First-principles data

formula & symmetry & case & method & remark & electron capture barrier Eb (classical, CCD, initial charge state q = -1) [eV] & electron capture barrier from Marcus theory (initial charge state -1) [eV] \\
\hline
monoclinic HfO₂ & P2₁/c, no. 14 & Al_Hf-Hᵢ pair, total spin moment of 1 μB in the -1 charge state and 0 μB in the -2 charge state, with a metastable structure in the -2 charge state & HSE06 hybrid DFT & one charge is never the lowest (negative U); a lower electronic state was found; one charge would lose its carrier to a band; depends on the cell's size; such barriers missed their lab check, and real ones can be far lower & 0.22 & 0.21 \\